{"compound": "Ti2N2Se", "space_group": "P-3m1", "system": "on the lattice of Ti2N2S", "method": "HSE06", "C33 [GPa]": 365.3, "C44 [GPa]": 136.5, "Poisson's ratio (Voigt–Reuss–Hill average)": 0.296, "aggregate compressional wave velocity VP [km s⁻¹]": 7.999, "S-wave velocity of the polycrystalline material [km s⁻¹]": 4.305, "Debye temperature derived from elastic moduli [K]": 626.3}